Calculated properties

Calculations on magnesium at an interstitial site (Mg_i) in ZrO2 (Pca21) with r2SCAN with HSE06 band edges (remark: further charges may be stable) yield a transition level ε(2+/+) measured from the VBM of 4.56 eV and a transition level ε(2+/+) measured down from the CBM of 0.93 eV.

With r2SCAN with HSE06 band edges, we obtain for C on O's site in scheelite-type CaMoO4 (I41/a) (remark: further charges may be stable) a transition level ε(4+/2+) measured from the VBM of 2.21 eV, a transition level ε(4+/2+) measured down from the CBM of 2.67 eV, a transition level ε(2+/+) measured from the VBM of 2.76 eV, a transition level ε(2+/+) measured down from the CBM of 2.12 eV, a transition level ε(+/0) measured from the VBM of 3.17 eV and a transition level ε(+/0) measured down from the CBM of 1.71 eV.